Calculations on Mg2AsN3 in Cmc21 with PET-MAD-S 1.6 (machine-learned potential) yield a bulk modulus of 135 GPa. With HSE06, we obtain for Cd4ZnS2Se3 in R3m, #160 (biaxially strained by +1% in the (0001) plane) a strain normal to the (0001) plane of -0.774 %. With PBEsol, we obtain for CsAg2Bi in Pmmn a density of states within about 0.4 eV of the Fermi level of 0.163 states/eV per atom, a shear modulus (Hill average) of 8.03 GPa, a Young's modulus (Hill average) of 21.40 GPa, a highest zone-centre vibration of the computed cell of 169.1 cm⁻¹, a Poisson's ratio (Hill average) of 0.333 and a longitudinal speed of sound in a polycrystal of 2.146 km/s. Calculations on AuNa4IBrCl in P2/m, #10 with HSE06 yield a calculated band gap of 2.9 eV.